DFT results

At the PBEsol+DMFT level, Sr2Ag2NiO2Se2 (I4/mmm) shows a computed Eg of 1.0 eV.
At the PET-OMat-S (machine-learned potential) level, HfTiNbSn (P4mm) (remark: without LO-TO splitting) shows a highest Γ-point phonon frequency of 243 cm-1.
At the SevenNet-l3i5 (machine-learned potential) level, the Co_Cu defect in CuGa5 (I4/mcm) (1 out of 4) shows a substitution energy of -1.0 eV.
At the PBEsol level, Na2SnI2Cl2 (Cmmm) shows a volume per atom of 31 Å^3/atom.
According to BEEF-vdW, the Cr_V defect (next to 3 S and 3 Se) in ordered VPtS1.5Se2.5 (P1) (1 out of 4) has a net spin magnetisation per cell of 4.999 μB and a largest local spin magnetic moment μ_spin of 2.769 μB.
According to HSE06, Mg2CoIrSn2 (P-4m2) has a computed Eg of 0.0 eV.
According to mBEEF, a 2D form of VSnSe4 has an E_vac − EF of 6.1 eV.
According to PBEsol, a neutral Sc vacancy (site 5 of 5) in Sc12GaAl3 (P4/mmm) (32-atom cell) has a DOS within ~0.4 eV of EF of 1.248 states/eV per atom.
According to PBEsol, W substituting for Ca in CaCuO2 (P4/mmm) (1 in 8) has a substitution energy of 3.7 eV.
According to LDA, a (11-20) slab of ordered BaS0.25Se0.75 (R-3m) (11.5 Å slab) has a VBM depth below vacuum of 3.7 eV.
At the r2SCAN level, a (010) slab of Y6Au5Sn (Cmmm) (15.2 Å slab) shows an E_vac − EF of 3.4 eV.
At the r2SCAN level, BaYCuNiO5 (P4mm) shows a cell parameter a of 3.835 angstrom and a c-axis length of 7.433 angstrom.